orthorhombic KNaNbOF5 (#33) was studied in DFT-r2SCAN, where its magnetic moment per atom equals 0.00 μB/atom. Within DFT-r2SCAN, cubic NaAlC (#216) is found to have a magnetic moment per atom of 0.00 μB/atom. tetragonal Th3Fe4Si4 (#139) was studied in DFT-r2SCAN, where its magnetic moment per atom equals 0.00 μB/atom. Within DFT-r2SCAN, tetragonal La3Os2N6 (#139) is found to have a magnetic moment per atom of 0.00 μB/atom. KScW2O8 (C2/c) was studied in DFT-r2SCAN, where its magnetic moment per atom equals 0.00 μB/atom. BiTaO4 (Cmc21) was studied in DFT-r2SCAN, where its magnetic moment per atom equals 0.00 μB/atom. Within DFT-r2SCAN, tetragonal Ba2CaMgSn2 (#115) is found to have a magnetic moment per atom of 0.00 μB/atom. Ba3PBr3 (Pmmm) was studied in DFT-r2SCAN, where its magnetic moment per atom equals 0.00 μB/atom. Within r²SCAN+U, tetragonal Ni3UO6 (#139) is found to have a magnetic moment per atom of 0.00 μB/atom. Within r²SCAN+rVV10, tetragonal RbCuWS4 (#82) is found to have a magnetic moment per atom of 0.00 μB/atom. Within DFT-r2SCAN, rhombohedral Y2TaReN6 (#146) is found to have a magnetic moment per atom of 0.00 μB/atom. rhombohedral Mg3SiO5 (#148) was studied in DFT-r2SCAN, where its magnetic moment per atom equals 0.00 μB/atom. NaLaTiReO6 (P21) was studied in DFT-r2SCAN, where its magnetic moment per atom equals 0.00 μB/atom. Within HSEsol, tetragonal Zn2PI (#122) is found to have a magnetic moment per atom of 0.00 μB/atom. Rb2YInF6 (C2/c) was studied in DFT-r2SCAN, where its magnetic moment per atom equals 0.00 μB/atom. rhombohedral HfGeTe3 (#148) was studied in r²SCAN+rVV10, where its magnetic moment per atom equals 0.00 μB/atom.